Relaxed structures from a DFT study of Be on Ga's site at the Ga core of the 30° Shockley partial in GaSb (F-43m)

They can include metastable forms and reference structures, such as a clean host or a free molecule. Learned potentials proposed many of the starting structures, and made any amorphous part.

The defect in the dipole's cell (BeGa287Sb288, charge +1), relaxed in r2SCAN:
576
Lattice="23.1983 -21.2788 1.0439 21.9976 21.2788 -0.9209 0 0 17.3492" pbc="T T T"
Sb 13.515 10.178 -0.384
Ga 31.078 11.059 -0.304
Sb 18.604 6.64 -0.193
Sb 26.132 6.626 -0.153
Ga 21.114 7.515 -0.157
Ga 28.624 7.511 -0.212
Sb 21.084 10.17 -0.175
Sb 28.592 10.16 -0.221
Ga 23.59 11.05 -0.168
Ga 16.04 11.053 -0.249
Sb 16.065 13.719 -0.226
Ga 26.09 14.59 -0.164
Sb 23.712 3.086 -0.065
Ga 18.673 3.986 -0.118
Ga 26.203 3.973 -0.091
Sb 23.59 13.706 -0.136
Ga 18.588 14.598 -0.148
Sb 26.117 17.245 -0.088
Sb 18.648 17.259 -0.063
Ga 21.173 18.155 -0.033
Sb 21.354 -0.447 0.087
Ga 23.847 0.435 0.076
Ga 16.462 0.45 0.065
Ga 21.503 -3.098 0.202
Sb 14.019 -0.482 0.153
Ga 14.038 -3.144 0.306
Ga 29.081 -3.093 0.284
Sb 31.692 -7.508 0.438
Sb 34.228 -3.885 0.441
Ga 11.609 -6.825 0.501
Ga 34.207 -6.572 0.541
Sb 11.627 -4.212 0.509
Sb 9.08 -7.586 0.645
Ga 6.606 -3.13 0.771
Ga 36.774 -3.043 0.881
Sb 6.644 -0.453 0.931
Ga 4.207 0.481 1.041
Sb 44.572 -0.456 1.181
Sb 36.916 -0.381 1.22
Ga 42.093 0.451 1.241
Sb 4.565 3.121 1.3
Ga 7.122 3.986 1.373
Sb 7.179 6.648 1.479
Ga 37.319 4.078 1.569
Sb 37.359 6.709 1.635
Be 34.859 0.729 1.743
Ga 9.716 7.495 1.695
Sb 12.361 3.044 1.833
Sb 34.879 3.12 1.784
Ga 32.372 7.551 1.812
Sb 32.348 10.193 1.837
Ga 12.253 11.091 1.758
Sb 14.811 6.635 1.867
Sb 29.89 6.643 1.948
Sb 17.309 10.178 1.934
Sb 10.364 -0.673 2.003
Ga 14.867 3.975 1.953
Ga 29.942 3.992 1.996
Sb 22.373 6.628 2.021
Ga 17.328 7.518 1.96
Ga 24.873 7.508 2.012
Sb 24.841 10.161 1.996
Ga 27.339 11.04 1.955
Ga 19.824 11.055 1.989
Sb 19.837 13.713 2.022
Sb 27.33 13.69 1.984
Ga 22.348 14.597 2.043
Sb 19.944 3.093 2.074
Sb 27.468 3.087 2.081
Ga 22.445 3.975 2.088
Sb 22.398 17.254 2.127
Ga 24.905 18.152 2.108
Sb 25.159 -0.451 2.236
Sb 32.781 -0.365 2.241
Ga 27.659 0.435 2.202
Ga 22.769 -17.261 2.34
Sb 17.614 -0.448 2.294
Ga 12.734 0.437 2.265
Ga 20.102 0.445 2.251
Sb 20.263 -18.162 2.366
Sb 22.835 -14.605 2.424
Ga 25.347 -13.72 2.439
Ga 22.836 -6.636 2.444
Sb 22.779 -3.982 2.378
Ga 17.757 -3.101 2.399
Ga 25.283 -3.103 2.386
Ga 17.857 -13.701 2.48
Sb 17.856 -11.053 2.515
Sb 25.374 -11.06 2.473
Ga 20.356 -10.17 2.47
Ga 27.89 -10.179 2.523
Sb 20.333 -7.518 2.456
Sb 27.89 -7.516 2.499
Ga 15.316 -6.659 2.535
Sb 15.275 -4.006 2.483
Sb 30.386 -3.96 2.489
Ga 32.897 -3.02 2.544
Ga 30.409 -6.628 2.581
Ga 10.336 -3.262 2.614
Sb 32.939 -11.103 2.69
Ga 12.851 -10.216 2.658
Sb 12.836 -7.576 2.693
Sb 35.469 -7.507 2.745
Ga 7.825 -6.713 2.827
Sb 7.84 -4.071 2.885
Ga 37.998 -6.652 2.971
Sb 38.044 -3.984 3.044
Ga 8.106 0.452 2.99
Ga 40.588 -3.12 3.151
Sb 3.042 -0.459 3.214
Ga 0.57 0.457 3.275
Sb 40.775 -0.451 3.37
Ga 38.304 0.493 3.367
Sb 8.432 3.067 3.528
Sb 38.528 3.143 3.702
Ga 36.121 7.558 3.831
Ga 10.999 3.881 3.925
Ga 33.616 4.076 3.917
Sb 10.995 6.572 3.896
Sb 33.621 6.708 3.973
Ga 13.515 7.497 4.009
Sb 13.515 10.177 3.954
Ga 31.093 11.057 4.022
Sb 18.598 6.632 4.145
Ga 28.631 7.521 4.12
Sb 28.598 10.171 4.113
Ga 16.035 11.064 4.088
Sb 16.052 13.734 4.111
Sb 16.153 3.09 4.165
Sb 31.18 3.123 4.182
Ga 18.667 3.976 4.221
Ga 26.204 3.976 4.239
Sb 26.139 6.628 4.178
Ga 21.109 7.511 4.181
Sb 21.085 10.168 4.16
Ga 23.592 11.051 4.168
Sb 23.601 13.709 4.199
Ga 18.577 14.602 4.189
Ga 26.106 14.596 4.17
Sb 26.154 17.254 4.244
Ga 31.368 0.477 4.318
Sb 23.716 3.088 4.266
Sb 18.629 17.263 4.275
Ga 21.151 18.155 4.305
Sb 28.895 -0.456 4.412
Sb 21.4 -0.449 4.405
Ga 16.297 0.446 4.432
Ga 23.886 0.438 4.385
Sb 23.998 -18.16 4.502
Ga 26.521 -17.261 4.521
Ga 21.513 -3.101 4.535
Sb 13.795 -0.476 4.546
Ga 19.035 -17.258 4.554
Sb 19.083 -14.603 4.635
Sb 26.594 -14.605 4.611
Ga 21.587 -13.716 4.601
Sb 21.602 -11.06 4.636
Ga 24.11 -10.178 4.637
Sb 24.095 -7.521 4.621
Ga 19.078 -6.643 4.627
Sb 19.021 -3.991 4.564
Sb 26.558 -3.988 4.578
Ga 14.011 -3.124 4.646
Ga 29.072 -3.108 4.621
Ga 29.118 -13.728 4.681
Sb 29.154 -11.064 4.706
Ga 16.606 -10.182 4.696
Sb 16.584 -7.533 4.688
Ga 26.607 -6.646 4.652
Sb 14.118 -11.088 4.79
Ga 31.679 -10.189 4.831
Sb 31.691 -7.511 4.779
Ga 11.547 -6.649 4.846
Sb 34.222 -3.904 4.785
Ga 34.211 -6.592 4.884
Sb 11.524 -3.979 4.86
Sb 9.073 -7.575 4.977
Ga 6.667 -3.144 5.101
Ga 36.774 -3.116 5.224
Sb 6.911 -0.478 5.208
Ga 4.411 0.453 5.331
Sb 44.471 -0.453 5.526
Sb 37.094 -0.454 5.569
Ga 41.985 0.458 5.589
Sb 4.594 3.11 5.626
Ga 7.137 3.979 5.692
Sb 7.19 6.643 5.804
Ga 37.369 4.083 5.919
Sb 37.364 6.716 5.989
Ga 9.722 7.494 6.025
Ga 34.838 0.714 6.091
Sb 34.854 3.306 6.135
Ga 12.254 11.088 6.097
Sb 12.323 3.025 6.19
Sb 14.799 6.618 6.209
Ga 32.364 7.553 6.165
Sb 32.346 10.194 6.174
Ga 14.849 3.952 6.298
Ga 29.92 4.004 6.345
Sb 29.88 6.651 6.288
Ga 17.32 7.509 6.296
Ga 24.876 7.506 6.346
Sb 17.306 10.171 6.265
Sb 24.84 10.158 6.332
Ga 19.823 11.05 6.323
Ga 27.338 11.035 6.293
Sb 27.325 13.684 6.328
Sb 19.95 3.093 6.408
Sb 27.45 3.088 6.42
Ga 22.449 3.974 6.423
Sb 22.377 6.627 6.355
Sb 19.84 13.71 6.351
Ga 22.351 14.597 6.372
Sb 22.405 17.255 6.449
Ga 24.913 18.158 6.428
Ga 20.129 0.444 6.546
Sb 17.648 -0.454 6.564
Sb 25.119 -0.456 6.581
Sb 32.577 -0.458 6.578
Ga 27.602 0.437 6.553
Sb 20.242 -18.162 6.71
Ga 22.755 -17.263 6.68
Sb 22.772 -3.986 6.718
Ga 17.759 -3.106 6.722
Ga 25.274 -3.108 6.725
Sb 22.824 -14.607 6.763
Ga 17.862 -13.696 6.823
Ga 25.336 -13.718 6.778
Sb 25.366 -11.062 6.811
Ga 20.356 -10.171 6.811
Sb 20.329 -7.519 6.8
Sb 27.88 -7.526 6.838
Ga 22.831 -6.64 6.784
Sb 15.278 -4.011 6.802
Sb 30.361 -3.982 6.835
Ga 12.572 0.421 6.766
Sb 17.856 -11.049 6.858
Ga 27.884 -10.186 6.863
Ga 15.322 -6.663 6.859
Ga 30.399 -6.648 6.924
Ga 32.891 -3.108 6.912
Sb 32.941 -11.104 7.027
Ga 12.85 -10.222 6.958
Sb 12.839 -7.583 6.956
Sb 35.469 -7.51 7.093
Ga 10.307 -3.258 7.139
Ga 7.819 -6.725 7.17
Ga 37.995 -6.649 7.322
Sb 7.818 -4.086 7.258
Sb 38.033 -3.979 7.419
Ga 40.579 -3.117 7.498
Sb 3.087 -0.45 7.466
Ga 0.606 0.458 7.538
Ga 7.939 0.478 7.494
Sb 10.292 -0.667 7.751
Sb 40.728 -0.449 7.755
Ga 38.24 0.496 7.879
Sb 8.394 3.089 7.884
Sb 38.512 3.147 8.08
Sb 10.985 6.579 8.238
Ga 36.11 7.58 8.184
Ga 10.978 3.893 8.274
Sb 33.613 6.713 8.327
Ga 13.509 7.498 8.347
Sb 13.516 10.176 8.292
Ga 33.596 4.074 8.369
Ga 16.04 11.054 8.422
Ga 31.079 11.056 8.355
Sb 16.066 13.721 8.445
Sb 16.173 3.087 8.502
Sb 31.154 3.128 8.521
Sb 18.606 6.639 8.48
Sb 26.13 6.625 8.518
Ga 21.116 7.514 8.516
Ga 28.621 7.513 8.467
Sb 21.085 10.169 8.497
Sb 28.591 10.161 8.452
Ga 23.591 11.049 8.505
Sb 23.59 13.705 8.536
Ga 18.59 14.597 8.521
Ga 26.091 14.589 8.508
Sb 23.709 3.085 8.607
Ga 18.675 3.985 8.555
Ga 26.198 3.973 8.587
Sb 26.117 17.245 8.583
Sb 18.651 17.256 8.602
Ga 21.174 18.156 8.634
Sb 28.845 -0.461 8.743
Ga 16.467 0.45 8.739
Ga 23.845 0.434 8.735
Ga 31.298 0.488 8.705
Sb 24.006 -18.161 8.827
Ga 26.529 -17.265 8.844
Sb 14.022 -0.482 8.828
Sb 21.353 -0.448 8.753
Ga 19.024 -17.26 8.902
Sb 26.598 -14.609 8.939
Ga 21.583 -13.72 8.943
Sb 19.007 -3.984 8.904
Sb 26.546 -3.994 8.916
Ga 21.501 -3.1 8.873
Sb 19.079 -14.605 8.98
Ga 29.125 -13.741 9.011
Sb 21.601 -11.064 8.975
Sb 29.154 -11.074 9.042
Ga 16.596 -10.177 9.037
Ga 24.108 -10.182 8.978
Sb 16.569 -7.527 9.03
Sb 24.092 -7.526 8.96
Ga 26.602 -6.65 8.991
Ga 19.065 -6.638 8.967
Ga 14.039 -3.144 8.98
Ga 29.055 -3.111 8.967
Sb 14.096 -11.053 9.131
Sb 31.687 -7.516 9.122
Ga 31.678 -10.194 9.169
Ga 11.61 -6.826 9.174
Ga 34.207 -6.591 9.228
Sb 11.629 -4.213 9.182
Sb 34.23 -3.905 9.154
Sb 9.081 -7.589 9.31
Ga 6.606 -3.132 9.443
Ga 36.775 -3.037 9.592
Sb 6.644 -0.454 9.599
Ga 4.207 0.48 9.706
Sb 44.572 -0.455 9.831
Ga 42.094 0.453 9.889
Sb 36.907 -0.383 10.032
Sb 4.565 3.12 9.973
Ga 7.122 3.986 10.047
Sb 7.179 6.647 10.154
Ga 37.313 4.071 10.291
Sb 37.356 6.706 10.329
Ga 9.716 7.494 10.37
Ga 12.255 11.086 10.435
Sb 12.362 3.043 10.508
Sb 34.83 3.232 10.518
Sb 14.812 6.634 10.541
Ga 32.346 7.59 10.499
Sb 32.338 10.222 10.51
Ga 14.869 3.974 10.628
Sb 29.88 6.645 10.629
Ga 17.33 7.517 10.632
Sb 17.31 10.177 10.605
Ga 27.339 11.041 10.631
Sb 10.364 -0.674 10.677
Sb 19.946 3.093 10.749
Ga 29.933 3.993 10.717
Sb 22.375 6.627 10.696
Ga 24.876 7.506 10.689
Sb 24.842 10.16 10.671
Ga 19.826 11.054 10.662
Sb 19.839 13.712 10.693
Sb 27.33 13.691 10.658
Ga 22.349 14.597 10.715
Sb 27.455 3.09 10.763
Ga 22.447 3.973 10.765
Sb 22.399 17.254 10.796
Ga 24.906 18.152 10.779
Sb 25.114 -0.457 10.915
Sb 32.508 -0.441 10.878
Ga 12.735 0.436 10.939
Ga 20.111 0.445 10.926
Ga 27.592 0.438 10.899
Sb 20.261 -18.164 11.042
Ga 22.767 -17.264 11.012
Sb 17.621 -0.447 10.968
Sb 22.832 -14.609 11.098
Ga 25.344 -13.726 11.113
Sb 25.367 -11.068 11.148
Ga 20.353 -10.172 11.146
Sb 20.329 -7.521 11.132
Ga 22.83 -6.64 11.12
Sb 22.769 -3.987 11.053
Ga 17.759 -3.1 11.073
Ga 25.27 -3.109 11.065
Ga 17.852 -13.699 11.164
Sb 17.854 -11.052 11.192
Ga 27.882 -10.192 11.198
Sb 27.873 -7.533 11.176
Ga 15.317 -6.656 11.21
Sb 15.277 -4.003 11.158
Sb 30.345 -3.989 11.174
Ga 32.85 -3.066 11.236
Ga 12.85 -10.212 11.336
Ga 30.388 -6.65 11.262
Ga 10.335 -3.263 11.287
Ga 34.803 0.715 11.343
Sb 32.94 -11.105 11.367
Sb 12.836 -7.572 11.368
Sb 35.477 -7.513 11.428
Ga 7.826 -6.717 11.497
Ga 38.008 -6.658 11.648
Sb 7.84 -4.073 11.557
Sb 38.066 -3.995 11.729
Ga 8.102 0.451 11.664
Ga 40.613 -3.127 11.826
Sb 3.045 -0.459 11.878
Ga 0.573 0.458 11.934
Sb 40.88 -0.47 12.046
Ga 38.419 0.408 12.119
Sb 8.431 3.065 12.203
Sb 38.542 3.093 12.39
Ga 36.112 7.57 12.519
Ga 10.998 3.88 12.599
Sb 10.994 6.57 12.572
Sb 13.517 10.174 12.631
Ga 33.624 4.181 12.68
Sb 33.592 6.786 12.662
Ga 13.515 7.495 12.684
Ga 31.088 11.066 12.705
Sb 16.154 3.091 12.841
Sb 18.599 6.632 12.82
Ga 28.629 7.524 12.804
Sb 21.085 10.169 12.835
Sb 28.596 10.173 12.791
Ga 16.039 11.057 12.762
Ga 23.592 11.052 12.843
Sb 16.06 13.724 12.787
Ga 26.105 14.597 12.845
Sb 23.715 3.089 12.948
Sb 31.211 3.097 12.857
Ga 18.668 3.976 12.897
Ga 26.204 3.975 12.928
Sb 26.139 6.629 12.859
Ga 21.111 7.512 12.856
Sb 23.6 13.71 12.873
Ga 18.584 14.594 12.865
Sb 26.151 17.256 12.919
Sb 18.642 17.252 12.952
Ga 21.16 18.151 12.98
Sb 28.814 -0.456 13.102
Sb 21.399 -0.447 13.091
Ga 16.301 0.447 13.107
Ga 23.884 0.439 13.083
Ga 31.281 0.419 13.057
Sb 23.999 -18.16 13.173
Ga 19.024 -17.263 13.23
Ga 26.522 -17.261 13.193
Sb 19.022 -3.988 13.241
Ga 21.513 -3.1 13.214
Sb 13.797 -0.474 13.22
Sb 19.086 -14.607 13.311
Sb 26.595 -14.605 13.285
Ga 21.587 -13.719 13.276
Sb 21.601 -11.063 13.312
Ga 24.107 -10.181 13.313
Sb 24.089 -7.526 13.298
Ga 26.599 -6.651 13.329
Ga 19.079 -6.64 13.303
Sb 26.543 -3.996 13.255
Ga 14.012 -3.123 13.321
Ga 29.047 -3.102 13.306
Ga 29.119 -13.727 13.355
Sb 29.156 -11.063 13.381
Ga 16.608 -10.174 13.373
Sb 16.585 -7.527 13.364
Sb 14.122 -11.077 13.468
Ga 31.681 -10.185 13.506
Sb 31.697 -7.507 13.453
Ga 11.547 -6.645 13.521
Sb 11.523 -3.976 13.535
Sb 34.245 -3.884 13.46
Ga 34.216 -6.571 13.553
Sb 9.071 -7.567 13.655
Ga 6.665 -3.147 13.776
Ga 36.819 -3.083 13.899
Sb 6.905 -0.479 13.882
Ga 34.905 0.706 13.867
Ga 4.403 0.452 14.006
Sb 44.519 -0.459 14.203
Sb 37.201 -0.461 14.304
Ga 42.052 0.456 14.267
Sb 4.591 3.109 14.301
Ga 7.135 3.978 14.366
Sb 7.19 6.643 14.479
Ga 37.351 4.07 14.577
Sb 37.37 6.706 14.658
Ga 9.722 7.495 14.7
Sb 34.883 3.208 14.759
Ga 12.254 11.095 14.769
Sb 12.322 3.025 14.865
Sb 14.799 6.617 14.885
Ga 32.352 7.582 14.863
Sb 17.306 10.17 14.942
Sb 32.341 10.216 14.864
Ga 14.848 3.951 14.973
Ga 29.945 3.987 15.004
Sb 22.376 6.628 15.033
Sb 29.883 6.642 14.965
Ga 17.32 7.508 14.972
Ga 24.876 7.507 15.024
Sb 24.839 10.159 15.009
Ga 19.824 11.049 15
Ga 27.337 11.038 14.97
Sb 19.84 13.708 15.031
Sb 27.324 13.687 15.004
Sb 32.768 -0.368 15.147
Sb 19.95 3.094 15.086
Sb 27.466 3.089 15.102
Ga 22.448 3.975 15.102
Ga 22.351 14.597 15.05
Sb 22.405 17.255 15.129
Ga 24.913 18.158 15.107
Sb 17.648 -0.452 15.242
Ga 20.128 0.446 15.229
Sb 25.126 -0.452 15.283
Ga 27.612 0.438 15.273
Sb 20.254 -18.16 15.38
Ga 22.761 -17.26 15.353
Sb 22.831 -14.604 15.437
Sb 22.773 -3.984 15.397
Ga 17.76 -3.104 15.398
Ga 25.275 -3.105 15.406
Ga 12.571 0.421 15.44
Ga 17.861 -13.695 15.493
Ga 25.341 -13.714 15.452
Sb 25.371 -11.057 15.485
Sb 17.859 -11.048 15.532
Ga 20.357 -10.169 15.487
Ga 27.888 -10.178 15.537
Sb 20.331 -7.517 15.476
Sb 27.888 -7.517 15.511
Ga 15.322 -6.66 15.535
Ga 22.833 -6.637 15.461
Sb 15.278 -4.008 15.477
Sb 30.381 -3.959 15.498
Ga 32.893 -3.012 15.543
Ga 12.849 -10.213 15.633
Sb 12.839 -7.576 15.631
Ga 30.406 -6.625 15.591
Sb 32.943 -11.103 15.701
Sb 35.472 -7.504 15.761
Ga 10.306 -3.258 15.814
Ga 7.818 -6.724 15.851
Sb 7.816 -4.085 15.935
Ga 38.003 -6.657 15.995
Sb 38.052 -3.995 16.084
Ga 40.595 -3.122 16.171
Sb 3.09 -0.45 16.152
Ga 0.611 0.458 16.232
Ga 7.934 0.477 16.17
Sb 10.289 -0.666 16.425
Sb 40.813 -0.46 16.427
Ga 38.354 0.481 16.52
Sb 8.392 3.088 16.559
Sb 38.533 3.141 16.728
Ga 36.114 7.586 16.84
Ga 10.976 3.893 16.949
Sb 10.984 6.579 16.913
Ga 33.657 4.034 16.985
Sb 33.634 6.682 16.982
Ga 13.508 7.5 17.021
Sb 16.171 3.087 17.177
Sb 31.201 3.116 17.179
Ga 31.487 0.475 17.35
Sb 28.975 -0.44 17.415
Sb 24.007 -18.159 17.504
Ga 26.53 -17.264 17.521
Ga 19.032 -17.255 17.57
Sb 19.088 -14.601 17.647
Sb 26.6 -14.606 17.614
Ga 21.589 -13.714 17.615
Sb 21.608 -11.058 17.649
Sb 24.103 -7.518 17.634
Ga 19.066 -6.636 17.642
Sb 19.008 -3.983 17.58
Sb 26.568 -3.98 17.589
Ga 29.126 -13.737 17.686
Sb 29.157 -11.069 17.715
Ga 16.598 -10.175 17.709
Ga 24.114 -10.174 17.652
Sb 16.571 -7.525 17.704
Ga 26.614 -6.638 17.664
Sb 14.099 -11.049 17.801
Ga 31.68 -10.187 17.841
